{"compound": "CsCO₃", "space_group": "R-3c", "method": "MS2", "volume [Å³ per atom]": 23.6}
{"compound": "Mo₃Ta₂Nb", "space_group": "Amm2", "method": "DFT-r2SCAN", "volume [Å³ per atom]": 16.7}